DFT results

With DFT (r2SCAN), we obtain for La5IrGe2N (space group Cmc2_1, orthorhombic) an orbital-resolved DOS at EF for La 5d (eV⁻¹ per La atom) of 0.63, an orbital-resolved DOS at EF for La 4f (eV⁻¹ per La atom) of 0.080, an orbital-resolved DOS at EF for Ir 5d (eV⁻¹ per Ir atom) of 0.25, an orbital-resolved DOS at EF for Ge 4s (eV⁻¹ per Ge atom) of 0.014, an orbital-resolved DOS at EF for Ge 4p (eV⁻¹ per Ge atom) of 0.29 and an orbital-resolved DOS at EF for N 2p (eV⁻¹ per N atom) of 0.069.
With DFT (r2SCAN), we obtain for La10Ge3Bi3 (space group P-62m, hexagonal) an orbital-resolved DOS at EF for La 5d (eV⁻¹ per La atom) of 0.79, an orbital-resolved DOS at EF for La 4f (eV⁻¹ per La atom) of 0.068, an orbital-resolved DOS at EF for Ge 4s (eV⁻¹ per Ge atom) of 0.008, an orbital-resolved DOS at EF for Ge 4p (eV⁻¹ per Ge atom) of 0.16, an orbital-resolved DOS at EF for Bi 6s (eV⁻¹ per Bi atom) of 0.009 and an orbital-resolved DOS at EF for Bi 6p (eV⁻¹ per Bi atom) of 0.11.
Calculations on Zr6RuBi2 (space group P-62m) with DFT (r2SCAN) yield an orbital-resolved DOS at EF for Zr 4d (eV⁻¹ per Zr atom) of 1.03, an orbital-resolved DOS at EF for Ru 4d (eV⁻¹ per Ru atom) of 0.81, an orbital-resolved DOS at EF for Bi 6s (eV⁻¹ per Bi atom) of 0.007 and an orbital-resolved DOS at EF for Bi 6p (eV⁻¹ per Bi atom) of 0.079.
Calculations on Sr2PtScO6 (space group Fm-3m, cubic) with DFT (r2SCAN) yield an orbital-resolved DOS at EF for Sr 4d (eV⁻¹ per Sr atom) of 0.062, an orbital-resolved DOS at EF for Pt 5d (eV⁻¹ per Pt atom) of 1.35, an orbital-resolved DOS at EF for Sc 3d (eV⁻¹ per Sc atom) of 0.015 and an orbital-resolved DOS at EF for O 2p (eV⁻¹ per O atom) of 0.37.